Simulation summary

## L12 TaCo₃, uniaxial strain ∥ [001]: +1%
GGA-PBEsol results
DOS within ~0.2 eV of E_F: 0.979 states/eV per atom
average Fermi velocity: 2.539 10⁵ m/s
isotropically averaged Drude plasma energy: 4.398 eV
bare in-plane plasma frequency ω_p,ab: 4.387 eV
unscreened plasma frequency along c: 4.418 eV
direction-averaged ρλ: 9.451 10⁻¹⁶ Ω m²

## L10 PtZn in P4/mmm, at 5 GPa
PBEsol+SOC results
DOS within ~0.2 eV of E_F: 0.213 states/eV per atom
average Fermi velocity: 11.03 10⁵ m/s

## cubic LaMg₂ in No. 227, fixed LaAl₂ cell
GGA-PBE results
DOS within ~0.2 eV of E_F: 0.684 states/eV per atom

## alpha-Ti in P63/mmc
AM05 results
DOS within ~0.2 eV of E_F: 1.057 states/eV per atom
average Fermi velocity: 2.626 10⁵ m/s

## L12 PtCu₃, at a pressure of 6 GPa
GGA-PBE results
remark: doubtful
DOS within ~0.2 eV of E_F: 0.466 states/eV per atom
average Fermi velocity: 5.152 10⁵ m/s

## VAlB in Cmcm
rev-vdW-DF2 results
DOS within ~0.2 eV of E_F: 0.635 states/eV per atom

## Hf2CN in R3m
r²SCAN results
DOS within ~0.2 eV of E_F: 0.301 states/eV per atom
average Fermi velocity: 5.570 10⁵ m/s
isotropically averaged Drude plasma energy: 4.264 eV
bare in-plane plasma frequency ω_p,ab: 4.154 eV
unscreened plasma frequency along c: 4.476 eV
direction-averaged ρλ: 16.40 10⁻¹⁶ Ω m²

## Ta2WN3 in P-62m
r2SCAN+SOC results
DOS within ~0.2 eV of E_F: 0.409 states/eV per atom
isotropically averaged Drude plasma energy: 4.329 eV
bare in-plane plasma frequency ω_p,ab: 3.717 eV
unscreened plasma frequency along c: 5.346 eV
direction-averaged ρλ: 12.74 10⁻¹⁶ Ω m²
basal-plane resistivity scaling figure of merit (ρ_0λ): 16.68 10⁻¹⁶ Ω m²